First-principles data

α-cristobalite SiO2(101) with a single-silanol density of 4.9 nm⁻², band of the torsion of SH bonded to Mo (mixed with the Mo-S stretch of SH bonded to Mo; one mode per cell) at the reacting site after the step O-MoOCl3* + H2S → O-MoOCl2(SH)* + HCl (earlier: MoOCl4 binds at O-H and loses Cl as HCl), cell area 1.6 nm² by DFT (PBEsol) (remark: such values missed their lab check in r2SCAN+rVV10; the product may have lower forms; less sure, as it couples to atoms that were held) -> harmonic frequency 426 cm-1